Simulation summary

With revPBE, we obtain for W$_{2}$Ti$_{2}$Si$_{3}$Ge [Pmm2, #25] (+1% (010) biaxial strain) a density of states within about 0.2 eV of the Fermi energy of 0.445 states/eV per atom, an energy relative to the unstrained structure of 2.102 meV/atom and an avg. in-plane stress (+ = tension) of 2.124 GPa.